Simulation summary

Within r2SCAN, SnSiGeC (space group Imm2) is found to have a density of electronic states g(E) within roughly 0.4 eV on either side of the Fermi level of 0.295 states/eV per atom.
Within PW91, NiCoGeSi (space group Pmn21) is found to have a density of electronic states g(E) within roughly 0.4 eV on either side of the Fermi level of 0.377 states/eV per atom.
Pb substituting for Cu in InCu3O2 (space group R-3m) (8.33% Pb) was studied in r2SCAN, where its density of electronic states g(E) within roughly 0.4 eV on either side of the Fermi level equals 0.172 states/eV per atom.
Within optB88-vdW, TaNbVN3 (space group P3m1) is found to have a density of electronic states g(E) within roughly 0.4 eV on either side of the Fermi level of 0.150 states/eV per atom.
Within r2SCAN, a neutral Al vacancy (6-fold site) in Pt2Al3 (space group P-3m1) (45-atom cell) is found to have a density of electronic states g(E) within roughly 0.4 eV on either side of the Fermi level of 0.207 states/eV per atom.
P substituting for Te in CuBiOTe (space group P4/nmm) (1 in 8) was studied in SCAN, where its density of electronic states g(E) within roughly 0.4 eV on either side of the Fermi level equals 0.171 states/eV per atom.
Within PBEsol, GaInAsSb (space group R3m) is found to have a density of electronic states g(E) within roughly 0.4 eV on either side of the Fermi level of 0.134 states/eV per atom.
Pb3CdSn2Te4Se2 (space group Cmmm) was studied in WC, where its density of electronic states g(E) within roughly 0.4 eV on either side of the Fermi level equals 0.128 states/eV per atom.
Ta3C2Si (space group P63/mmc) was studied in PBE+SOC, where its density of electronic states g(E) within roughly 0.4 eV on either side of the Fermi level equals 0.450 states/eV per atom.
A Pb-for-Zr substitution (3-fold site) in MoZrN2 (space group P-6) (16.7% Pb) was studied in LDA, where its density of electronic states g(E) within roughly 0.4 eV on either side of the Fermi level equals 0.376 states/eV per atom.
Within r2SCAN+D3(BJ)+SOC, Ti2CSn MAX phase (under +1.6% of biaxial strain in the (0001) plane (on the ordered crystal's own axes)) is found to have a density of electronic states g(E) within roughly 0.4 eV on either side of the Fermi level of 0.468 states/eV per atom.
A C-for-N substitution (next to 6 Nb) in Nb3TaN4 (space group P-6m2) (1 in 16) was studied in PBEsol (remark: doubtful), where its density of electronic states g(E) within roughly 0.4 eV on either side of the Fermi level equals 0.180 states/eV per atom.
A Pb-for-Al substitution (6-fold site) in Al3S4 (space group I41/amd) (1 in 12) was studied in PBEsol, where its density of electronic states g(E) within roughly 0.4 eV on either side of the Fermi level equals 0.213 states/eV per atom.
In substituting for Sn in a sheet of SnO (12.5% In) was studied in PBE+D3(BJ) (remark: doubtful), where its density of electronic states g(E) within roughly 0.4 eV on either side of the Fermi level equals 0.184 states/eV per atom.
A neutral Si-on-Zr antisite defect in ZrCo2Si2 (space group I4/mmm) (25-atom cell) was studied in PBEsol, where its density of electronic states g(E) within roughly 0.4 eV on either side of the Fermi level equals 0.594 states/eV per atom, its spin polarization near E_F equals 1.12 %, its total spin magnetic moment of the cell equals 0.707 Bohr magnetons and its largest atomic spin magnetic moment equals 0.128 Bohr magnetons.
Within PBE, Sn3CuAu2 (space group P-3m1) is found to have a density of electronic states g(E) within roughly 0.4 eV on either side of the Fermi level of 0.362 states/eV per atom.
Within LDA, NbTaS2Te2 (space group P-6m2) (remark: doubtful) is found to have a density of electronic states g(E) within roughly 0.4 eV on either side of the Fermi level of 0.796 states/eV per atom.
Within PW91, Ag2Pt2Mo3W (space group Pm) is found to have a density of electronic states g(E) within roughly 0.4 eV on either side of the Fermi level of 0.816 states/eV per atom.
Within PBEsol, neutral interstitial H in Ag2Na (space group Fd-3m) (24-atom cell) is found to have a density of electronic states g(E) within roughly 0.4 eV on either side of the Fermi level of 0.262 states/eV per atom.
Within r2SCAN, a Br-for-O substitution (next to 2 Ta and 1 W) in WTaO4 (space group Cmmm) (12.5% Br) is found to have a density of electronic states g(E) within roughly 0.4 eV on either side of the Fermi level of 0.356 states/eV per atom.
PtAg3Cu4 (space group Cm) was studied in r2SCAN+rVV10, where its density of electronic states g(E) within roughly 0.4 eV on either side of the Fermi level equals 0.298 states/eV per atom.
A neutral La monovacancy in LaB5C (space group P4mm) (56-atom cell) was studied in PBE, where its density of electronic states g(E) within roughly 0.4 eV on either side of the Fermi level equals 0.197 states/eV per atom.
Within PBE, TiHfSi2 (space group Pmc21) (remark: doubtful: the average over energy may be far from the value at the Fermi level itself, and can even change the other way) is found to have a density of electronic states g(E) within roughly 0.4 eV on either side of the Fermi level of 0.371 states/eV per atom.
Within LDA, a Ga-for-Al substitution in Al2Zn (space group Immm) (1 in 18) is found to have a density of electronic states g(E) within roughly 0.4 eV on either side of the Fermi level of 0.343 states/eV per atom.
Neutral interstitial O in ZrHf5N6 (space group P2/m) (24-atom cell) was studied in PBEsol, where its density of electronic states g(E) within roughly 0.4 eV on either side of the Fermi level equals 0.263 states/eV per atom.
A Fe-for-Mn substitution in manganese disulfide (space group Pa-3) (25% Fe) was studied in SCAN, where its density of electronic states g(E) within roughly 0.4 eV on either side of the Fermi level equals 0.088 states/eV per atom, its spin polarization near E_F equals -79.41 %, its total spin magnetic moment of the cell equals 3.014 Bohr magnetons and its largest atomic spin magnetic moment equals 1.136 Bohr magnetons.
Mo substituting for Ta in Ta4BC (space group P4/mcc) (1 in 16) was studied in r2SCAN+SOC (remark: doubtful: the cells may differ in a second way, such as a distortion that only some of them made, so their differences needn't come from the stated change), where its density of electronic states g(E) within roughly 0.4 eV on either side of the Fermi level equals 0.410 states/eV per atom.
A Fe-for-Mo substitution in γ-molybdenum monocarbide (12.5% Fe) was studied in PBE, where its density of electronic states g(E) within roughly 0.4 eV on either side of the Fermi level equals 0.317 states/eV per atom.
Within PBE, a neutral Co vacancy in delafossite PdCoO2 (space group R-3m) (28-atom cell) is found to have a density of electronic states g(E) within roughly 0.4 eV on either side of the Fermi level of 0.535 states/eV per atom, a spin polarization near E_F of -15.93 %, a total spin magnetic moment of the cell of 2.232 Bohr magnetons and a largest atomic spin magnetic moment of 0.205 Bohr magnetons.
A Ge-for-Sb substitution (5-fold site) in Pd2LaSb2 (space group P4/nmm) (25% Ge) was studied in LDA, where its density of electronic states g(E) within roughly 0.4 eV on either side of the Fermi level equals 0.484 states/eV per atom.
Within PBE+D3(BJ), WTaSe4 (space group P-6m2) is found to have a density of electronic states g(E) within roughly 0.4 eV on either side of the Fermi level of 0.369 states/eV per atom.
A Ta-for-Nb substitution in VNbN2 (space group P-6m2) (25% Ta) was studied in r2SCAN, where its density of electronic states g(E) within roughly 0.4 eV on either side of the Fermi level equals 0.168 states/eV per atom.